Calculated properties

[r2SCAN+rVV10] a-As–Se–S (26 at.% As, 41 at.% Se and 33 at.% S) (remark: a learned potential made the glass): mean Born charge of As = 1.82 e, mean Born charge of S = -0.88 e, mean Born charge of Se = -0.44 e
[r2SCAN+rVV10] amorphous Ta51Hf49 oxide (remark: a learned potential made the glass): mean Born charge of Hf = 5.20 e, mean Born charge of O = -2.49 e, mean Born charge of Ta = 6.02 e
[r2SCAN+rVV10] a-Si₀.₅₆Mg₀.₃₉Ti₀.₀₅Ox (remark: a learned potential made the glass): mean Born charge of Mg = 2.05 e, mean Born charge of O = -1.72 e, mean Born charge of Si = 3.16 e, mean Born charge of Ti = 3.99 e
[r2SCAN+rVV10] a-As–Se (47 at.% As and 53 at.% Se) (remark: a learned potential made the glass): mean Born charge of As = 1.34 e, mean Born charge of Se = -1.19 e
[r2SCAN+rVV10] amorphous Ge44Si23Se33 (remark: a learned potential made the glass): mean Born charge of Ge = 0.68 e, mean Born charge of Se = -1.81 e, mean Born charge of Si = 1.29 e
[r2SCAN+rVV10] a-Ta₀.₇₃Ti₀.₁₉Zr₀.₀₈Ox (remark: a learned potential made the glass): mean Born charge of O = -2.53 e, mean Born charge of Ta = 6.33 e, mean Born charge of Ti = 4.85 e, mean Born charge of Zr = 5.49 e
[r2SCAN+rVV10] amorphous Si50B22Li18Al10 oxide (remark: a learned potential made the glass): mean Born charge of Al = 2.67 e, mean Born charge of B = 2.19 e, mean Born charge of Li = 1.06 e, mean Born charge of O = -1.61 e, mean Born charge of Si = 3.16 e
[r2SCAN+rVV10] amorphous Zr73Si27 oxide (remark: a learned potential made the glass): mean Born charge of O = -2.33 e, mean Born charge of Si = 3.63 e, mean Born charge of Zr = 5.04 e
[r2SCAN+rVV10] a-Ge–As–Te–Se (26 at.% Ge, 28 at.% As, 18 at.% Te and 28 at.% Se) (remark: a learned potential made the glass): mean Born charge of As = 0.26 e, mean Born charge of Ge = 2.06 e, mean Born charge of Se = -1.57 e, mean Born charge of Te = -0.96 e
[r2SCAN+rVV10] amorphous La31Te69 oxide (remark: a learned potential made the glass): mean Born charge of La = 4.35 e, mean Born charge of O = -2.15 e, mean Born charge of Te = 3.79 e
[r2SCAN+rVV10] amorphous Ge78Pb22 oxide (remark: a learned potential made the glass): mean Born charge of Ge = 3.37 e, mean Born charge of O = -1.82 e, mean Born charge of Pb = 2.80 e
[r2SCAN+rVV10] a-Ga–Sb–Te (26 at.% Ga, 20 at.% Sb and 54 at.% Te) (remark: a learned potential made the glass): mean Born charge of Ga = 2.44 e, mean Born charge of Sb = 1.92 e, mean Born charge of Te = -1.91 e
[r2SCAN+rVV10] a-Si-Sr-O-N (cation ratio Si:Sr = 84:16, N/(N+O) = 0.74) (remark: a learned potential made the glass): mean Born charge of N = -2.32 e, mean Born charge of O = -2.00 e, mean Born charge of Si = 3.10 e, mean Born charge of Sr = 2.54 e
[r2SCAN+rVV10] a-SnSiZnOx (Sn:Si:Zn = 79:13:8) (remark: a learned potential made the glass): mean Born charge of O = -1.99 e, mean Born charge of Si = 3.40 e, mean Born charge of Sn = 4.06 e, mean Born charge of Zn = 2.26 e
[r2SCAN+rVV10] a-Si-B-Al-O-N (cation ratio Si:B:Al = 59:32:9, N/(N+O) = 0.06) (remark: a learned potential made the glass): mean Born charge of Al = 2.61 e, mean Born charge of B = 2.17 e, mean Born charge of N = -1.86 e, mean Born charge of O = -1.61 e, mean Born charge of Si = 3.21 e
[r2SCAN+rVV10] a-Al₀.₅₃Hf₀.₃₆Si₀.₁₁Ox (remark: a learned potential made the glass): mean Born charge of Al = 2.89 e, mean Born charge of Hf = 4.65 e, mean Born charge of O = -2.06 e, mean Born charge of Si = 3.37 e
[r2SCAN+rVV10] a-Al₀.₆₁Hf₀.₁₈Si₀.₁₄Zr₀.₀₇Ox (remark: a learned potential made the glass): mean Born charge of Al = 2.92 e, mean Born charge of Hf = 4.56 e, mean Born charge of O = -2.00 e, mean Born charge of Si = 3.31 e, mean Born charge of Zr = 4.63 e
[r2SCAN+rVV10] a-Si-Y-Ca-O-N (cation ratio Si:Y:Ca = 74:15:11, N/(N+O) = 0.48) (remark: a learned potential made the glass): mean Born charge of Ca = 2.47 e, mean Born charge of N = -2.34 e, mean Born charge of O = -1.98 e, mean Born charge of Si = 3.16 e, mean Born charge of Y = 3.63 e
[r2SCAN+rVV10] a-Ta₀.₆₄Nb₀.₂₇Si₀.₀₉Ox (remark: a learned potential made the glass): mean Born charge of Nb = 5.98 e, mean Born charge of O = -2.46 e, mean Born charge of Si = 4.25 e, mean Born charge of Ta = 6.33 e
[r2SCAN+rVV10] a-Ga–Sb–Te–Se (17 at.% Ga, 27 at.% Sb, 50 at.% Te and 6 at.% Se) (remark: a learned potential made the glass): mean Born charge of Ga = 2.46 e, mean Born charge of Sb = 2.38 e, mean Born charge of Se = -2.41 e, mean Born charge of Te = -1.86 e
[r2SCAN+rVV10] a-Si₀.₅₄Li₀.₃Al₀.₁₆Ox (remark: a learned potential made the glass): mean Born charge of Al = 2.66 e, mean Born charge of Li = 1.05 e, mean Born charge of O = -1.65 e, mean Born charge of Si = 3.11 e
[r2SCAN+rVV10] a-Nb₀.₅Hf₀.₂₅La₀.₂₅Ox (remark: a learned potential made the glass): mean Born charge of Hf = 5.15 e, mean Born charge of La = 4.46 e, mean Born charge of Nb = 5.77 e, mean Born charge of O = -2.48 e
[r2SCAN+rVV10] a-Si-Mg-O-N (cation ratio Si:Mg = 87:13, N/(N+O) = 0.66) (remark: a learned potential made the glass): mean Born charge of Mg = 2.11 e, mean Born charge of N = -2.29 e, mean Born charge of O = -1.98 e, mean Born charge of Si = 3.22 e
[r2SCAN+rVV10] a-Ge–As–Se–S (31 at.% Ge, 22 at.% As, 21 at.% Se and 26 at.% S) (remark: a learned potential made the glass): mean Born charge of As = 0.23 e, mean Born charge of Ge = 2.29 e, mean Born charge of S = -1.86 e, mean Born charge of Se = -1.41 e